DFT results

We ran DFT-r2SCAN on Pm5Cu6 (Cmmm, orthorhombic) and found that its mass density is 7.56 g/cm³, its E_hull (compound itself excluded from the hull) is 21 meV per atom and its electronic density of states at the Fermi level N(EF) is 0.72 per eV per atom.
When NbTe3 (Cmcm, orthorhombic) is calculated with optB86b-vdW, the mass density is 7.49 g/cm³, the E_hull (compound itself excluded from the hull) is 2 meV per atom and the electronic density of states at the Fermi level N(EF) is 0.48 per eV per atom.
We ran DFT-r2SCAN on scandium aluminate perovskite and found that its mass density is 4.29 g/cm³, its E_hull (compound itself excluded from the hull) is 15 meV per atom and its crystal binding energy relative to isolated atoms is 6.80 eV per atom. In the lab, it shows a density of 4.28 g/cm³ (perovskite).
We ran r²SCAN+rVV10 on ZnSnSbP (I212121, orthorhombic) and found that its mass density is 5.28 g/cm³, its E_hull (compound itself excluded from the hull) is 56 meV per atom and its crystal binding energy relative to isolated atoms is 2.99 eV per atom.
We ran DFT-r2SCAN on palladium silicide (Pd2Si) (P-62m, hexagonal) and found that its mass density is 9.45 g/cm³, its E_hull (compound itself excluded from the hull) is -102 meV per atom, its crystal binding energy relative to isolated atoms is 4.97 eV per atom and its electronic density of states at the Fermi level N(EF) is 0.19 per eV per atom. In experiments on it, the density is 9.59 g/cm³.
We ran DFT-r2SCAN on RbCrV2O7 (P2/c, monoclinic) and found that its mass density is 4.24 g/cm³, its E_hull (compound itself excluded from the hull) is 4 meV per atom and its crystal binding energy relative to isolated atoms is 5.56 eV per atom.
We ran DFT-r2SCAN on ZnInAlO4 (Cmcm, orthorhombic) and found that its mass density is 5.59 g/cm³, its E_hull (compound itself excluded from the hull) is 92 meV per atom and its crystal binding energy relative to isolated atoms is 4.94 eV per atom.
When In5P3S3 (Pmm2) is calculated with r²SCAN+rVV10, the mass density is 4.39 g/cm³, the E_hull (compound itself excluded from the hull) is 42 meV per atom and the crystal binding energy relative to isolated atoms is 3.51 eV per atom.
We ran r²SCAN+rVV10 on SnGe7Te8 (Fm-3m, cubic) and found that its mass density is 6.36 g/cm³, its crystal binding energy relative to isolated atoms is 3.29 eV per atom and its electronic density of states at the Fermi level N(EF) is 0.01 per eV per atom.
We ran DFT-r2SCAN on TaFe (R-3m) and found that its mass density is 13.51 g/cm³, its E_hull (compound itself excluded from the hull) is 1 meV per atom, its crystal binding energy relative to isolated atoms is 6.40 eV per atom and its electronic density of states at the Fermi level N(EF) is 0.77 per eV per atom.
We ran r²SCAN+rVV10 on GaGeAs (Imm2, orthorhombic) and found that its mass density is 5.31 g/cm³, its E_hull (compound itself excluded from the hull) is 54 meV per atom and its crystal binding energy relative to isolated atoms is 3.62 eV per atom.
When Th3B2C3 (Cmmm) is calculated with r²SCAN+rVV10, the mass density is 9.98 g/cm³, the crystal binding energy relative to isolated atoms is 7.38 eV per atom and the electronic density of states at the Fermi level N(EF) is 0.326 per eV per atom. Experiment gives Th3B2C3 (P2/m) a density of 9.94 g/cm³ (from unit cell).
We ran r²SCAN+U on NaCuMg3V3O12 (C2/c, monoclinic) and found that its mass density is 3.51 g/cm³.
When La3YO6 (R-3, rhombohedral) is calculated with DFT-r2SCAN, the mass density is 5.71 g/cm³, the E_hull (compound itself excluded from the hull) is 4 meV per atom and the crystal binding energy relative to isolated atoms is 7.02 eV per atom.
We ran DFT-r2SCAN on Rb3FeO3 (C2/m) and found that its mass density is 4.27 g/cm³, its E_hull (compound itself excluded from the hull) is 1 meV per atom and its crystal binding energy relative to isolated atoms is 3.77 eV per atom.
We ran DFT-r2SCAN on ZrPtSn (F-43m) and found that its mass density is 10.37 g/cm³, its E_hull (compound itself excluded from the hull) is -267 meV per atom and its crystal binding energy relative to isolated atoms is 6.03 eV per atom.